First-principles data

monoclinic Mn3IrRhSe8 (Cm, monoclinic) was studied in r2SCAN+rVV10 (remark: not the ground state; doubtful: it includes the strain energy of another functional's geometry), where its excess enthalpy over a mechanical mixture of C2/m Mn3Rh2Se8 and C2/m Mn3Ir2Se8 equals 0.153 meV per atom.